Calculated properties

Compound  Case  Theory  Remark  log10 of the probability of reaction per impinging gas molecule at 300 °C, provided the layer does not block it
reaction Ru(CH2CHCHCH2)(PhEt)* → Ru(CH2CHCCH2)(PhEt)* + H* on Ru(10-15) precovered with 1.2 PhEt per nm²  1.69 nm² cell, PhEt: ethylbenzene  harmonic transition-state theory on RPBE//rev-vdW-DF2  may be too fast, as any rise to the separated fragments isn't counted  0.0